Q: What does DFT-r2SCAN give for CaLi2Si3 (P2/c, no. 13)?
A: The density is 2.18 g/cm³, the energy above competing phases is 70 meV/atom, the cohesive energy is 3.51 eV/atom and the states at Fermi level is 0.15 per eV per atom.

Task: estimate the r²SCAN+D4 result for Ti(SCN)2Cl2 (P-1).
Answer: lowest optical vibration 46 cm⁻¹, highest vibration at Γ, with the longitudinal shift 2153 cm⁻¹, total width of the hyperbolic ranges 352 cm⁻¹ and lowest polar vibration 76 cm⁻¹